Computed values

We ran r2SCAN on Ni₄Al₃Ge (R3) and found that its net moment is 0.00 μB per atom.
We ran r2SCAN on the (11-20) surface of ScCo6Ge6 (P6/mmm) and found that its surface energy is 1.60 J/m².
When SrCuScTe3 (Pnma) (temperature: 300) is calculated with r2SCAN, the lattice thermal conductivity in its best direction at 300 K by the Boltzmann equation in r2SCAN is 2.21 W/(m K), the mean lattice thermal conductivity with one isotope of each element at 300 K by the Boltzmann equation in r2SCAN is 1.36 W/(m K), the share of the heat-carrying phonons' scattering that is by four-phonon collisions at 300 K by the Boltzmann equation in r2SCAN is 11.8 %, the free path beyond which half of the heat is carried at 300 K by the Boltzmann equation in r2SCAN is 11.3 nm, the lattice thermal conductivity along a at 300 K by the Boltzmann equation in r2SCAN is 1.00 W/(m K) and the lattice thermal conductivity along b at 300 K by the Boltzmann equation in r2SCAN is 2.21 W/(m K).
We ran r2SCAN on Zr₃Si(510) (P4₂/n) and found that its surface energy is 1.94 J/m².
We ran r2SCAN on RhNbO₄ (C2/m) and found that its bulk modulus is 185 GPa.
When Bi₃ScS₆ (P2₁/m) (temperature: 600, bands: hse06, carriers: holes, doping: 19) is calculated with perturbation theory (r2SCAN), the electronic permittivity, as AMSET was given it is 11.6.
When MgScO(BO3) (Pnma) is calculated with r2SCAN (remark: without LO-TO splitting), the top optical phonon is 1375 cm⁻¹.
We ran HSE06 on CaZn(CO₃)₂ (R-3) and found that its theoretical least direct gap is 7.11 eV.